[ωB97M-V/SMD//B3LYP-D4] first intermediate in the aqueous cleavage of the Ti-N bond of Ti(OH)3-NHTi(OH)3 (a cluster model of the oxidised surface of a nitride of Ti) by H2O2 (keeping its O-O bond), 3 further explicit waters, etchant at 1 mol/L, a path on which the metal first binds the new group; at this point: with the bond whole and a new group other than water on the metal: Wiberg bond index (WBI) for the Ti-N bond to the departing group = 0.45, intrinsic atomic orbital (IAO) charge on the Ti center = 1.46 e, IAO charge on the leaving N = -0.96 e